crystalline WN on top of a-ZrO2, with 7 O/nm² at the interface / r²SCAN (remark: a learned potential made the glass) / work function of the parted electrode: 6.489 eV
crystalline Ti3HfC4 on amorphous ZrO2 with 4.5 O/nm² between them / r²SCAN (remark: a learned potential made the glass) / work function of the parted electrode: 5.095 eV
largely disordered HfPb on top of a-Al2O3, with 7 O/nm² at the interface / r²SCAN (remark: a learned potential made the glass) / work function of the parted electrode: 4.338 eV
Al3Ru on top of a-HfO2 / r²SCAN (remark: a learned potential made the glass) / work function of the parted electrode: 4.092 eV / unrelaxed work of separation: 1.912 J/m²
largely disordered PbPd on top of a-HfSiO4, with 4.5 O/nm² at the interface / r²SCAN (remark: a learned potential made the glass) / work function of the parted electrode: 4.115 eV
crystalline ZrN on top of a-HfSiO4, with 2 O/nm² at the interface / r²SCAN (remark: a learned potential made the glass) / work function of the parted electrode: 4.295 eV / unrelaxed work of separation: 2.615 J/m²
largely disordered CaNb on top of a-HfO2 / r²SCAN (remark: a learned potential made the glass) / work function of the parted electrode: 2.829 eV / unrelaxed work of separation: 3.491 J/m²
largely disordered BeIr on amorphous Al2O3 with 2 O/nm² between them / r²SCAN (remark: a learned potential made the glass) / work function of the parted electrode: 4.731 eV / unrelaxed work of separation: 2.771 J/m²
PtSb on top of a-Al2O3 / r²SCAN (remark: a learned potential made the glass) / work function of the parted electrode: 4.449 eV / unrelaxed work of separation: 0.234 J/m²
crystalline Ir3Re on top of a-Al2O3 / r²SCAN (remark: a learned potential made the glass) / work function of the parted electrode: 5.450 eV / unrelaxed work of separation: 1.516 J/m²
BeSr on amorphous Al2O3 / r²SCAN (remark: a learned potential made the glass) / work function of the parted electrode: 2.627 eV / unrelaxed work of separation: 2.469 J/m²
Pd3Mn on top of a-Al2O3 / r²SCAN (remark: a learned potential made the glass) / work function of the parted electrode: 4.705 eV / unrelaxed work of separation: 1.131 J/m²
AuPb on amorphous HfSiO4 / r²SCAN (remark: a learned potential made the glass) / work function of the parted electrode: 3.811 eV / unrelaxed work of separation: 0.257 J/m²
crystalline PtTa on top of a-HfO2 / r²SCAN (remark: a learned potential made the glass) / work function of the parted electrode: 4.635 eV / unrelaxed work of separation: 3.607 J/m²
crystalline Hf3Zr on amorphous HfSiO4 with 4.5 O/nm² between them / r²SCAN (remark: a learned potential made the glass) / work function of the parted electrode: 3.840 eV / unrelaxed work of separation: 2.102 J/m²
crystalline MoZrC2 on top of a-HfO2, with 7 O/nm² at the interface / r²SCAN (remark: a learned potential made the glass) / work function of the parted electrode: 5.308 eV
Pb3Nb on top of a-ZrO2 / r²SCAN (remark: a learned potential made the glass) / work function of the parted electrode: 3.902 eV / unrelaxed work of separation: 0.350 J/m²
largely disordered Ca3Ni on top of a-HfO2, with 4.5 O/nm² at the interface / r²SCAN (remark: a learned potential made the glass) / work function of the parted electrode: 2.950 eV
Sn3Hf on top of a-Al2O3 / r²SCAN (remark: a learned potential made the glass) / work function of the parted electrode: 4.289 eV / unrelaxed work of separation: 0.626 J/m²
crystalline RuW on top of a-HfSiO4 / r²SCAN (remark: a learned potential made the glass) / work function of the parted electrode: 4.794 eV / unrelaxed work of separation: 1.789 J/m²
crystalline PtRe on top of a-ZrO2 / r²SCAN (remark: a learned potential made the glass) / work function of the parted electrode: 5.293 eV / unrelaxed work of separation: 2.587 J/m²
crystalline Ti3Ta on top of a-Al2O3, with 4.5 O/nm² at the interface / r²SCAN (remark: a learned potential made the glass) / work function of the parted electrode: 4.158 eV / unrelaxed work of separation: 3.061 J/m²
crystalline HfTaN2 on top of a-Al2O3, with 2 O/nm² at the interface / r²SCAN (remark: a learned potential made the glass) / work function of the parted electrode: 5.477 eV / unrelaxed work of separation: 1.936 J/m²
crystalline NbTc on top of a-HfO2, with 7 O/nm² at the interface / r²SCAN (remark: a learned potential made the glass) / work function of the parted electrode: 5.029 eV / unrelaxed work of separation: 3.305 J/m²
crystalline Au on top of a-ZrO2, with 2 O/nm² at the interface / r²SCAN (remark: a learned potential made the glass) / work function of the parted electrode: 6.154 eV / unrelaxed work of separation: 2.020 J/m²
largely disordered Tl3Ru on amorphous Al2O3 / r²SCAN (remark: a learned potential made the glass) / work function of the parted electrode: 3.681 eV / unrelaxed work of separation: 0.497 J/m²
Hf3Fe on top of a-Al2O3 / r²SCAN (remark: a learned potential made the glass) / work function of the parted electrode: 3.476 eV / unrelaxed work of separation: 3.398 J/m²
crystalline Ta3ZrN4 on top of a-HfSiO4, with 2 O/nm² at the interface / r²SCAN (remark: a learned potential made the glass) / work function of the parted electrode: 5.686 eV / unrelaxed work of separation: 1.552 J/m²
largely disordered Sc3Ir on top of a-Al2O3, with 2 O/nm² at the interface / r²SCAN (remark: a learned potential made the glass) / work function of the parted electrode: 3.160 eV / unrelaxed work of separation: 3.457 J/m²
largely disordered PtTi on top of a-HfO2, with 4.5 O/nm² at the interface / r²SCAN (remark: a learned potential made the glass) / work function of the parted electrode: 4.927 eV
IrRe on amorphous HfO2 / r²SCAN (remark: a learned potential made the glass) / work function of the parted electrode: 4.805 eV / unrelaxed work of separation: 2.285 J/m²
crystalline Nb3Os on top of a-ZrO2 / r²SCAN (remark: a learned potential made the glass) / work function of the parted electrode: 4.403 eV / unrelaxed work of separation: 3.546 J/m²